Compound  Space group  Theory  Result
Be3As2  I-42d  mBJ  calculated difference between the lowest direct gap and the fundamental band gap in mBJ 0.00 eV
LiGeBr₃  Pnma  a symmetry test for piezoelectricity  maximum energy harvesting figure of merit e31,f²/ε 0.0 GPa; hydrostatic piezoelectric strain constant 0.0 pC/N; maximum shear-mode piezoelectric charge coefficient 0.0 pC/N; maximum thickness-shear mode (TSM) coupling k² 0.0 %